First-principles data

At the r2SCAN molecular dynamics level, the recoil ejection of Cl from the surface of H-terminated Si(111) (one H per surface Si) after addition of 2.6 HCl per nm² (kick along the outward normal to the Cl atom, which has 1 Cl-Si bond to the surface and is outermost, 1.15 nm² cell at 0 K, one trajectory after a recoil of 3.997 eV) shows a kinetic energy of the Cl along the normal (at 281.07 fs) of 0.28 eV.